First-principles data

formula & symmetry & method & result \\
\hline
Cr1 Cu63 & Fm-3m & r2SCAN meta-GGA & density 9.15 g/cm³; energy above competing phases 10 meV/atom; cohesive energy 3.88 eV/atom; states at Fermi level 0.25 per eV per atom \\
ScMnSi2 & Pbam & r2SCAN meta-GGA & density 4.36 g/cm³; energy above competing phases 7 meV/atom; cohesive energy 4.74 eV/atom; states at Fermi level 0.29 per eV per atom \\
Ti3Al2O & P4132 & r2SCAN meta-GGA & density 4.35 g/cm³; energy above competing phases -48 meV/atom; cohesive energy 5.29 eV/atom; states at Fermi level 0.38 per eV per atom \\
As1 Fe1 N1 Th1 & P4/nmm & r2SCAN meta-GGA & density 8.63 g/cm³; energy above competing phases -95 meV/atom; cohesive energy 5.82 eV/atom \\
ThCuIn & F-43m & GGA-PBEsol & density 9.55 g/cm³; energy above competing phases 11 meV/atom; states at Fermi level 0.13 per eV per atom \\
In1 Sb2 Se4 & R-3m & r²SCAN+rVV10 & density 6.07 g/cm³; energy above competing phases 90 meV/atom; cohesive energy 3.05 eV/atom; states at Fermi level 0.76 per eV per atom \\
Ba2AuScO4 & P4/mmm & r2SCAN meta-GGA & density 6.79 g/cm³; energy above competing phases -41 meV/atom; cohesive energy 5.62 eV/atom \\
Ag3SiTe4 & I-42m & r2SCAN meta-GGA & density 5.86 g/cm³; energy above competing phases 17 meV/atom; cohesive energy 2.88 eV/atom; states at Fermi level 0.79 per eV per atom \\